r²SCAN+SOC gives Ta2TiSi3C6 (P3m1) a density of states N(E) averaged over approximately EF ± 0.4 eV of 0.285 states/eV per atom.
DFT (PBEsol) predicts that ordered Hf0.5Ti0.5Rh3 (#123) has a theoretical electronic band gap of 0.0 eV.
vdW-DF-C09 gives L12 Pt3Sn (+1% biaxial (111) strain at constant perpendicular cell length) a min. optical phonon freq. at Γ (imag. as negative) of 83.94 cm⁻¹.
PET-OMAD-S+D3(BJ) (machine-learned potential) gives YAgHfS4 (#74) a compression modulus of 77 GPa.
DFT (PBEsol) gives InCdVBr6 (#149) (same cell size and shape as InMnVBr6) (remark: without LO-TO splitting) a maximum zone-center phonon frequency (no LO-TO splitting) of 247 cm⁻¹.
r2SCAN meta-GGA predicts that ordered Sc0.75In0.25N (#123) (+0.5% uniaxial strain parallel to [001]) has a unit-cell edge length a of 3.209 Å, a length of lattice vector c of 9.184 Å, a ρ of 5.366 g/cm^3, a mean NN distance of 2.251 Å, a smallest first-neighbour distance of scandium of 2.225 Å and a first-shell Sc bond distance (max.) of 2.329 Å.
r²SCAN+D3(BJ)+SOC predicts that Zr2Ti3VO2 (#44) (-3.6% uniaxial strain parallel to [010]) has a density of states N(E) averaged over approximately EF ± 0.2 eV of 0.567 states/eV per atom, a total energy per atom referenced to zero strain of 14.87 meV per atom and a uniaxial stress (+ tensile, − compressive) of -9.377 GPa.
r²SCAN+SOC predicts that ZrAgGa2 (#123) (at 1.5 GPa) has a density of states N(E) averaged over approximately EF ± 0.2 eV of 0.328 states/eV per atom and an average vF of 6.809 10⁵ m/s.
DFT (PBEsol) gives Cd3Hg2Se3Te2 (Cm) a formation energy from the elements of -0.4 eV/atom.
DFT (PBEsol) gives AgInTe2O8 (#12) (-1.5% equibiaxial strain in (001)) (remark: without LO-TO splitting) a maximum zone-center phonon frequency (no LO-TO splitting) of 796 cm⁻¹.
evGW0@r²SCAN gives In2GaP2Sb (I-4m2) (at 2 GPa) a theoretical electronic band gap of 1.0 eV.
DFT-LDA predicts that Mo2TiTe6 (#148) (remark: doubtful: it includes the strain energy of another functional's geometry) has a formation energy from the elements of -0.3 eV/atom.
r2SCAN meta-GGA gives BaLa2ZnTe5 (#140) a theoretical electronic band gap of 0.6 eV.
DFT (PBEsol) gives TaRh2 (#65) (-1.6% equibiaxial strain in (001)) a density of states N(E) averaged over approximately EF ± 0.2 eV of 0.515 states/eV per atom, a total energy per atom referenced to zero strain of 10.03 meV per atom and a mean in-plane normal stress in the tension-positive convention of -7.040 GPa.
DFT-LDA predicts that Li3Ag3In2Al4Se12 (I-4) (remark: doubtful: it includes the strain energy of another functional's geometry) has a formation energy from the elements of -0.7 eV/atom.
DFT (PBEsol) predicts that CuInGeS4 (#82) (+3% equibiaxial strain in (100)) (remark: doubtful) has an εs of 11.